We ran r2SCAN on ScMn2Fe4Ga2Ge2Si2 in Immm and found that its volume is 13 Å³/atom.
When monoclinic Co4Fe5Ga3O16 in Pm is calculated with r²SCAN+U, the net moment is 1.1 μB/atom.
We ran r2SCAN on Na2Bi2MnTe5 in P2/m and found that its net moment is 0.0 μB/atom.
We ran r2SCAN on rhombohedral Mg2SeS in R-3m and found that its energy of formation is -1.6 eV/atom.
We ran HSE06 on orthorhombic Eu2BN2Br in Pnnm and found that its band gap by HSE06 is 1.80 eV.
We ran r²SCAN+rVV10 on tetragonal LiSnTeI in P4/mmm and found that its energy of formation is -0.8 eV/atom.
We ran r2SCAN on MnTi3N4 in R-3m and found that its density is 5.44 g/cm³, its cohesive energy is 6.13 eV/atom and its states at Fermi level is 0.32 per eV per atom.
We ran r²SCAN+rVV10 on Bi2CuO2I3 in P21/m and found that its net moment is 0.0 μB/atom.